First-principles data

Formula, Symmetry, System, Functional, Result
rhombohedral Ni₄AuCuSn₂, R3̄m, "nickel-site iron (next to 3 Au, 1 Cu, 6 Ni and 4 Sn), substitution level 1/16", SevenNet-l3i5 (machine-learned potential), substitution energy 0.8 eV
monoclinic Hf₂ZrSnO₈, Cm, -, optB88-vdW, formation energy -3.3 eV/atom